With HSE06, we obtain for Ca incorporated on the La sublattice (CaLa) in rhombohedral lanthanum aluminium oxide (lowest-energy configuration for each charge state) (remark: rough, as the host's stress is far from linear; not checked against measurements) a rate of change with pressure of ET − EV for the (+1/0) level of -3 meV/GPa and a pressure dependence of the (+1/0) level depth below EC, d(EC − ET)/dP of -6 meV/GPa.